Computed values

Formula  Symmetry  System  Theory  Remark  Result
Hf2Si  I4/mcm  -  M06-SX  -  calculated bandgap 0.00 eV
Sr3Fe2O5  Immm  -  HSE06  -  magnetization M 0.80 μ_B/atom
ScRhGa5  P4/mmm  -  r²SCAN  doubtful  min. optical phonon freq. at Γ (imag. as negative) 90.80 cm^-1
Hf3Ti2In  Cmmm, #65  -  HSE06  -  bulk modulus B_0 107 GPa
indium monobismuthide (InBi)  P4/nmm, #129  under +2.25% shear between [100] and [001]  PET-OMat-S (machine-learned potential)  without LO-TO splitting  highest phonon wavenumber at q = 0 (without LO–TO splitting) 128 cm^-1
Ta2AgPt5  P4/mmm  -  r²SCAN  -  V/N 15.7 Å^3/atom
Rb2PdO2  Cmc21, #36  -  r²SCAN  -  D_calc 5.598 g cm⁻³; average distance from each atom to its closest neighbor 2.350 Å; unit-cell edge length a 3.205 Å; b 11.28 Å; c-axis length 10.16 Å; mean first-shell distance at the Rb site 2.788 Å
BaSi6N8O  Imm2, #44  biaxially strained by -1.2% in the (001) plane  HSE06  -  calculated minimum vertical band gap 5.778 eV
MgZnSn2O6  R3, #146  -  r2SCAN+rVV10  -  electron effective mass 0.27 m₀
Hf2ZrVN4  P-6m2, #187  -  PET-MAD-S 1.6 (machine-learned potential)  -  bulk modulus B_0 255 GPa
LaRhZnGe2  I-4m2, #119  -  PBEsol  without LO-TO splitting  highest phonon wavenumber at q = 0 (without LO–TO splitting) 220 cm^-1
Mg3BeS4  R-3m, #166  -  r2SCAN+D4  -  V/N 16.1 Å^3/atom
MgYNi2Ga2  C2/m, #12  -  PET-OMat-S (machine-learned potential)  -  V/N 16.8 Å^3/atom
BaW2Se6  C2/m, #12  -  r²SCAN  -  electron effective mass 0.48 m₀
Gd2B  R-3m, #166  -  PBEsol+SOC  -  magnetization M 5.08 μ_B/atom
Cs2RbAsF6  Fm-3m, #225  uniaxially strained by +0.8% along [110]  PET-MAD-S 1.6 (machine-learned potential)  -  min. optical phonon freq. at Γ (imag. as negative) -65.58 cm^-1
TaTi2SiC4  P3m1, #156  at 4.5 GPa  PBEsol  -  min. optical phonon freq. at Γ (imag. as negative) 91.14 cm^-1
LiAgInCl3  Imm2  -  PBEsol  -  ω_max(Γ) of the simulation cell 330.7 cm^-1
Cu2Al2SeS3  C2, #5  uniaxially strained by -1% along [010]  HSE06  -  V/N 19.4 Å^3/atom
BaSr3O4  Cmmm, #65  -  r²SCAN  -  min. optical phonon freq. at Γ (imag. as negative) 83.63 cm^-1; average lattice thermal conductivity at 300 K 4.790 W/(m K); isotopically pure lattice thermal conductivity κ_pure at 300 K, averaged over x, y and z 4.798 W/(m K)
B5N3PAs  Imm2, #44  at 2 GPa  r²SCAN  -  unit-cell edge length a 2.858 Å; b 2.869 Å; c-axis length 20.18 Å; D_calc 4.053 g cm⁻³; average distance from each atom to its closest neighbor 1.725 Å; shortest center-to-vertex distance in the B coordination polyhedron 1.657 Å
TaNb2VN4  Pmm2, #25  -  PBEsol  -  density of states N(E) averaged over approximately E_F ± 0.2 eV 0.103 states/eV per atom; Voigt–Reuss–Hill shear modulus 238.7 GPa; Young's modulus E in the Hill approximation 580.3 GPa; Poisson's ratio (Hill) 0.215; polycrystalline longitudinal sound velocity 8.227 km/s; polycrystalline transverse sound velocity 4.955 km/s
VCu2  P6/mmm, #191  -  HSE06  doubtful: it includes the strain energy of another functional's geometry  enthalpy of formation 0.16 eV atom⁻¹
Ge3C  P-3m1, #164  -  PBEsol  -  V/N 17.0 Å^3/atom